Simulation summary

At the harmonic transition-state theory on optB88-vdW//rev-vdW-DF2 level, the reaction tmm* → CH2C(CH)CH2* + H* on Mo(111) (tmm: trimethylenemethane) (remark: the same calculation in rev-vdW-DF2 missed its lab check on barriers) shows a log10(k_1/s⁻¹), forward step, T = 200 °C of 4.1, a log10(k_1/s⁻¹), forward step, T = 300 °C of 5.7, a log10(k_1/s⁻¹), forward step, T = 400 °C of 6.7 and a lg(k_rev/s⁻¹) at 300 °C, site-normalised, unit coverages of 5.5.

According to harmonic transition-state theory on rev-vdW-DF2, the reaction RuCp2* → Ru(cyclo[CCHCHCHCH])(Cp)* + H* on Ru(0001) precovered with 1.9 (Cp) per nm² (1.59 nm² cell) (remark: this method missed its lab check on clean surfaces' barriers; may be too fast, as any rise to the separated fragments isn't counted) has a log10(k_1/s⁻¹), forward step, T = 200 °C of 13.0, a log10(k_1/s⁻¹), forward step, T = 300 °C of 13.1 and a log10(k_1/s⁻¹), forward step, T = 400 °C of 13.1.